Calculations on CVW in P2_12_12, no. 18 with r2SCAN meta-GGA yield a net magnetic moment μ of 0.00 μB/atom.